First-principles data

Hg3Cd8WSe12 [P1] by r²SCAN+rVV10 -> compression modulus 44 GPa
Cu7FeV8O32 [Cm] by r²SCAN+U+rVV10 -> compression modulus 110 GPa
La3Mg7In4 [C2/m] by DFT (r2SCAN) -> compression modulus 47 GPa
PrOs2P2 [P3221] by DFT (r2SCAN) -> compression modulus 182 GPa